Tl$_{3}$AsO$_{4}$ (P6$_{3}$)
functional: DFT (r2SCAN)
volumetric mass density: 7.26 g cm⁻³
decomposition energy ΔE$_{d}$ (compound minus competing phases): -91 meV per atom
cohesive energy (E$_{coh}$): 3.75 eV per atom

RbNbWO$_{6}$ (Imma)
functional: DFT (r2SCAN)
E$_{f}$: -2.60 eV per atom

Be$_{3}$AsP (Cc)
functional: r²SCAN+rVV10
E$_{f}$: -0.25 eV per atom

ZrIrH6 (F-43m)
functional: DFT (r2SCAN)
decomposition energy ΔE$_{d}$ (compound minus competing phases): 24 meV per atom
DOS(E$_{F}$): 0.37 per eV per atom

Li$_{3}$Au$_{2}$I$_{5}$ (C222)
functional: r²SCAN+rVV10
net spin moment: 0.00 Bohr magnetons per atom

LiMgPtSi (F$\bar{4}$3m)
functional: DFT (r2SCAN)
volume per atom: 14.1 Å³ per atom

Na3Y2Co9O18 (C2/m)
functional: DFT (r2SCAN)
net spin moment: 0.00 Bohr magnetons per atom

CaBeB$_{2}$O$_{5}$ (I$\bar{4}$), gap: HSE06, wavelength: 589, thickness: 500
functional: an independent-particle absorption spectrum (r²SCAN, shifted to HSE06's gap)
Abbe number (ν$_{d}$): 62.6